We ran r²SCAN+rVV10 on the etch reaction MgCl2(s) + 2 H(Me2amd)(g) → Mg(Me2amd)2(g) + 2 HCl(g) (Me2amd = N,N'-dimethylacetamidinate) of MgCl₂ (bulk) in R-3m and found that its overall reaction energy per atom removed is 3.28 eV.
When the gas-phase dissociation PMe2(OtBu) → PMe2 + OtBu is calculated with r²SCAN-D4//ωB97X-D3(BJ) (remark: not checked against measurements), the bond dissociation energy at 0 K is 3.37 eV.
We ran HSE06 on r²SCAN geometries on an In atom (neighbours O at 2.11, 2.13, 2.13, 2.20 and 2.27 Å; nearest metal In at 3.19 Å; 2.39 Å from the defect) at an O vacancy (charge +2; the missing O was bonded to 4 In; nearest metals In at 2.2 Å, In at 2.4 Å, In at 2.4 Å, In at 2.7 Å and In at 4.0 Å) in amorphous In2O3 (remark: such values missed their lab check, which had only other elements; a learned potential made the glass) and found that its quadrupole coupling C_Q of ¹¹⁵In is -235 MHz and its field-gradient asymmetry η is 0.49.
We ran rev-vdW-DF2 on Al(C2H5)2I adsorbed on Al/Sc-terminated Al3Sc(111) (remark: this method missed its lab check; an adsorbate has partly split; some starts fell apart, so it may be short-lived) and found that its adsorption energy (negative if bound) is -2.00 eV and its formation energy (against Al(s), CH4(g), HI(g) and H2(g)) is -0.17 eV.
We ran DFT (r2SCAN) on Fe_Ga in indium gallium zinc oxide in P2/m (cation-ordered supercell, global-minimum configuration found per charge state) (remark: not checked against measurements) and found that its relaxation volume (charge +1, Fermi level at the valence band top) is 0.9 Å³ and its relaxation volume (charge +1, Fermi level at the conduction band bottom) is 4.1 Å³.
When the reaction [C2F3O2]* + HfCl4 → Cl* + [C2F3O2]HfCl3 at a full inhibitor layer of CF3COOH (bound by CF3COOH + OH* → C2O2F3* + H2O; 3.4 per nm²) on OH-terminated amorphous SiO₂ (4.1 OH nm⁻²) (supercell area 1.45 nm², p_gas = 10 Pa) is calculated with transition-state theory on ωB97M-V//r²SCAN+rVV10 (remark: not checked against measurements; an unconfirmed saddle; one patch of a glass that a learned potential made; the slab has a lower form; with estimated vibrations), the log10 of the net rate per site in s⁻¹, ignoring competing reactions (150 °C) is -7.6, the log10 of the net rate per site in s⁻¹, ignoring competing reactions (250 °C) is -6.3 and the log10 of the net rate per site in s⁻¹, ignoring competing reactions (350 °C) is -5.4.
We ran RPBE on rescaled r²SCAN geometries on O trapped at a vacancy of Al in TiAl3 in I4/mmm (the lowest of the inequivalent Al sites) (remark: not checked against measurements) and found that its log10 of the vacancies per host atom needed to trap half of the O (100 °C) is -17.8, its log10 of the vacancies per host atom needed to trap half of the O (400 °C) is -10.1 and its log10 of the vacancies per host atom needed to trap half of the O (800 °C) is -6.5.
When wurtzite-type AlN with calcium substituted on 8.33% and zirconium on 8.33% of the cation sites (σ = 0, single SQS configuration, Al₄₀Ca₄Zr₄N₄₈) is calculated with DFT-PBEsol, the static permittivity perpendicular to c (at fixed strain) is 9.57 and the static permittivity along c (at fixed strain) is 12.11.
When B_O in anatase titanium(IV) oxide in I4₁/amd is calculated with r²SCAN with HSE06 band edges + a hydrogenic model with r²SCAN's band mass (remark: the host's gap is unsure), the transition level above valence band (+4/+3) is 3.56 eV, the transition level below conduction band (+4/+3) is 0.07 eV, the transition level above valence band (+3/+2) is 3.59 eV, the transition level below conduction band (+3/+2) is 0.04 eV, the transition level above valence band (+2/+1) is 3.62 eV and the transition level below conduction band (+2/+1) is 0.02 eV.
When splitting of chemisorbed SiClF into adsorbed SiF and a chlorine adatom on Si-terminated NiSi₂(111) is calculated with harmonic transition-state theory on rev-vdW-DF2 (remark: this method missed its lab check on barriers), the log10 of the forward rate constant in s⁻¹ (200 °C) is 9.9, the log10 of the forward rate constant in s⁻¹ (300 °C) is 10.4, the log10 of the forward rate constant in s⁻¹ (400 °C) is 10.7 and the log10 of the backward rate constant in s⁻¹ (300 °C, per site at unit coverages) is 9.1.
We ran harmonic transition-state theory on rev-vdW-DF2 on Al(CH₃)Cl(ads) → AlCl(ads) + CH₃(ads) on Mo(321) (remark: this method missed its lab check on barriers) and found that its log10 of the forward rate constant in s⁻¹ (200 °C) is 10.5, its log10 of the forward rate constant in s⁻¹ (300 °C) is 10.8, its log10 of the forward rate constant in s⁻¹ (400 °C) is 11.1 and its log10 of the backward rate constant in s⁻¹ (300 °C, per site at unit coverages) is 3.9.
We ran r²SCAN with HSE06 band edges on Alᵢ in zirconium(IV) oxide in P4₂/nmc (remark: a lower state may be missing; a further charge may be stable) and found that its highest stable charge is 3 e and its lowest stable charge is 0.00 e.